Computed values

HSE06 predicts that YAcCu2Ge2 (P-3m1) has a calculated electronic band gap of 0.00 eV.